DFT results

trigonal NaCaLaBr$_{6}$ (space group P312, trigonal)
functional: AM05
C$_{13}$: 20.56 GPa
C$_{33}$: 30.97 GPa
C$_{44}$: 12.90 GPa

hexagonal ordered Ta$_{0.5}$Nb$_{0.5}$C (space group P-6m2, hexagonal)
functional: DFT (PBE)
C$_{13}$: 137.9 GPa
C$_{33}$: 706.2 GPa
C$_{44}$: 57.42 GPa
orientationally averaged unscreened plasma frequency: 5.252 eV
basal-plane Drude plasma energy ħω_p: 5.632 eV
c-axis Drude plasma frequency: 4.394 eV

HfSiC2 (space group P63mc)
functional: DFT (PBE)
C$_{13}$: 115.8 GPa
C$_{33}$: 262.3 GPa
C$_{44}$: 31.34 GPa
Poisson's ratio (Hill): 0.343
polycrystalline longitudinal sound velocity: 5.763 km s⁻¹
polycrystalline shear wave velocity: 2.819 km s⁻¹

rhombohedral GeSnSSe (space group R3m, rhombohedral)
functional: optB88-vdW
C$_{13}$: 25.01 GPa
C$_{33}$: 36.20 GPa
C$_{44}$: 25.71 GPa
Poisson's ratio (Hill): 0.259
polycrystalline longitudinal sound velocity: 3.610 km s⁻¹
polycrystalline shear wave velocity: 2.059 km s⁻¹

hexagonal ordered W$_{0.75}$Mo$_{0.25}$Se$_{2}$ (space group P-6m2, hexagonal)
functional: r²SCAN+rVV10
C$_{13}$: 10.87 GPa
C$_{33}$: 47.51 GPa
C$_{44}$: 15.90 GPa
Poisson's ratio (Hill): 0.208

tetragonal CSi$_{7}$ (space group P-4m2, tetragonal)
functional: DFT (PBE)
remark: doubtful
C$_{13}$: 65.33 GPa
C$_{33}$: 179.5 GPa
C$_{44}$: 82.20 GPa

trigonal ScGa$_{2}$Al$_{3}$N$_{6}$ (space group P3m1, trigonal)
functional: r2SCAN meta-GGA
C$_{13}$: 106.8 GPa
C$_{33}$: 354.8 GPa
C$_{44}$: 68.55 GPa
Poisson's ratio (Hill): 0.290
polycrystalline longitudinal sound velocity: 8.624 km s⁻¹
polycrystalline shear wave velocity: 4.693 km s⁻¹

tetragonal TiW$_{2}$ (space group I4/mmm, tetragonal)
functional: DFT (PBE)
C$_{13}$: 156.6 GPa
C$_{33}$: 315.8 GPa
C$_{44}$: 45.60 GPa
Poisson's ratio (Hill): 0.375
polycrystalline longitudinal sound velocity: 4.520 km s⁻¹
polycrystalline shear wave velocity: 2.023 km s⁻¹

tetragonal SrFeCO$_{2}$ (space group P4/mmm, tetragonal), spins ferromagnetic
functional: DFT (PBE)
C$_{13}$: 56.23 GPa
C$_{33}$: 355.2 GPa
C$_{44}$: 33.67 GPa
largest on-site spin moment: 1.927 Bohr magnetons

InAlN2 (space group P-4m2)
functional: PBE+D3(BJ)
C$_{13}$: 129.2 GPa
C$_{33}$: 218.6 GPa
C$_{44}$: 107.8 GPa
Poisson's ratio (Hill): 0.288
hardness (Vickers, empirical estimate): 11.88 GPa
polycrystalline longitudinal sound velocity: 6.968 km s⁻¹

Ga4TeSeS2 (space group P3m1)
functional: PBE+D3(BJ)
C$_{13}$: 11.47 GPa
C$_{33}$: 35.75 GPa
C$_{44}$: 11.12 GPa

tetragonal Pb$_{2}$HfTiO$_{6}$ (space group P4mm, tetragonal)
functional: DFT (PBE)
C$_{13}$: 73.24 GPa
C$_{33}$: 72.63 GPa
C$_{44}$: 30.38 GPa
Poisson's ratio (Hill): 0.305
polycrystalline longitudinal sound velocity: 4.073 km s⁻¹
polycrystalline shear wave velocity: 2.157 km s⁻¹